Calculated properties

| formula | case | functional | remark | lg θ$_{eq}$ for molecular adsorption at 250 °C, with no reactions considered |
|---|---|---|---|---|
| amorphous SiO2 with 4.1 OH per nm² | bis(ethylcyclopentadienyl)ruthenium adsorbed on a full inhibitor layer of tris(dimethylamino)(methyl)silane (bound by SiMe(NMe2)3 + H* → SiC5H15N2* + C2H7N; 1.4 per nm²), less one molecule per cell,, 1.45 nm² cell, gas at 10 Pa | transition-state theory on r²SCAN+rVV10 | not checked against measurements; one patch of a glass that a learned potential made; the slab has a lower form; with estimated vibrations | -4.0 |